DFT results

Q: What does r²SCAN give for the vanadium niobium carbide V3NbC4 in No. 65?
A: The density is 6.382 g/cm3, the average distance from each atom to its closest neighbor is 2.097 Å, the unit cell dimension a is 5.995 Å, the b lattice parameter is 8.481 Å, the cell length c is 3.007 Å and the avg. NN distance at the V site (6 neighbors) is 2.107 Å.

Q: What does r²SCAN give for ordered Ta0.25Nb0.75O2 in No. 65 ([010]–[100] shear strain: +5.4%)?
A: The average distance from each atom to its closest neighbor is 2.002 Å, the minimum distance from Nb to its nearest neighbors is 1.948 Å and the longest Nb bond length in the first coordination shell is 2.177 Å.

Q: What does PET-OMAD-S (machine-learned potential) give for Pb4SSeTe2 in No. 25 (under biaxial strain of +0.8% in the (010) plane)?
A: The volume per atom is 31 Å³ per atom.

Task: estimate the PBE result for Mg2Cd in Cmcm (+0.8% uniaxial strain along [010]).
Answer: calculated bandgap energy 0.0 eV

Task: estimate the revPBE result for ordered Ta0.5Nb0.5N in No. 44.
Answer: lowest zone-centre optic mode frequency (negative when imaginary) 187.0 cm⁻¹

Task: estimate the r²SCAN result for GeSi5 in P-6m2.
Answer: calculated bandgap energy 0.6 eV

Task: estimate the PBEsol result for gallium dichloride in No. 52.
Answer: electron effective mass 0.93 m₀

Q: What does PBE give for VAg3 in Pm-3m?
A: The total magnetic moment per atom is 0.9 μB/atom.

Q: What does PBE give for ordered W0.5Mo0.5N in No. 194 (ε_biax = +1.5% in the (0001) plane, all other strains zero)?
A: The average distance from each atom to its closest neighbor is 2.197 Å, the minimum distance from N to its nearest neighbors is 2.186 Å and the longest N bond length in the first coordination shell is 2.230 Å.

Task: estimate the PBE result for Fe5Hg3Ge2 in Cmcm.
Answer: total magnetic moment per atom 1.2 μB/atom

Task: estimate the PBE0@PBE result for NaLiSe in F-43m.
Answer: calculated direct band gap 4.042 eV

Task: estimate the SevenNet-0 (machine-learned potential) result for Ca3O2Se in No. 164.
Answer: volume per atom 18 Å³ per atom